| Compound | Case | Functional | Energy of the HOMO with the atoms 0.3 Å apart [eV] | Energy of the HOMO with the atoms 0.35 Å apart [eV] | Energy of the HOMO with the atoms 0.4 Å apart [eV] | Energy of the HOMO with the atoms 0.45 Å apart [eV] | Energy of the HOMO with the atoms 0.5 Å apart [eV] | Energy of the HOMO with the atoms 0.6 Å apart [eV] |
|---|---|---|---|---|---|---|---|---|
| isolated neutral Be–Ti atom pair | lowest-lying electronic state obtained | scalar-relativistic r²SCAN | -4.45 | -4.43 | -4.48 | -4.68 | -5.03 | -5.58 |